Simulation summary

We ran hybrid DFT (HSE06) on GaAlCu2Co2Ru2 (P4mm) (1/1 superlattice) and found that its net magnetic moment μ is 0.65 μB/atom.

When FeCo2Ir2ZnGa2 (P4mm) (1 + 1 superlattice) is calculated with DFT (LDA), the net magnetic moment μ is 0.58 μB/atom.

When B19 AuTi martensite is calculated with DFT (r2SCAN), the net magnetic moment μ is 0.57 μB/atom.

We ran DFT (r2SCAN) on GaAlCr4 (P4/mmm) (1/1 superlattice) (remark: doubtful) and found that its net magnetic moment μ is 0.01 μB/atom.

We ran DFT-PBEsol on SnCoCa (P4/nmm) and found that its net magnetic moment μ is 0.19 μB/atom.

When U2CuNiP4 (P-4m2) (1 + 1 superlattice) is calculated with HISS, the net magnetic moment μ is 0.48 μB/atom.

We ran rMS-RPBEl on FeMo2Mn2 (P4/m) (1/1 superlattice) and found that its net magnetic moment μ is 0.76 μB/atom.

We ran PBEsol+SOC on PtTmSb (F-43m) and found that its net magnetic moment μ is 0.47 μB/atom.

When CuNiPtFe (I-4m2) is calculated with MS1, the net magnetic moment μ is 1.03 μB/atom.

When ZnFeZr2 (P4/mmm) is calculated with DFT (r2SCAN), the net magnetic moment μ is 0.11 μB/atom.

When VHfSe2S2 (P3m1) (4/4 superlattice) is calculated with DFT (LDA), the net magnetic moment μ is 0.09 μB/atom.

We ran DFT-PBEsol on Pb3FeMn2 (Cmmm) and found that its net magnetic moment μ is 1.07 μB/atom.

We ran vdW-DF on CoFeC (P2/m) (1/1 superlattice) and found that its net magnetic moment μ is 0.51 μB/atom.

When Co2IrMo (Amm2) is calculated with DFT-PBEsol, the net magnetic moment μ is 0.17 μB/atom.

We ran v2-sregTM on LaScW2Fe2 (Pmna) (2 + 2 superlattice) and found that its net magnetic moment μ is 0.20 μB/atom.

We ran N12 on Ni2MnHf2 (Immm) (remark: doubtful: it relaxed to a cell whose proportions differ from the given one's by over 8%) and found that its net magnetic moment μ is 0.35 μB/atom.